Calculations on orthorhombic Cu₂Mg₃Ni (Cmmm, no. 65) with DFT-r2SCAN yield a wavelength of the dip in reflectivity of 690 nm and a R_min at the reflectivity dip of 64 %.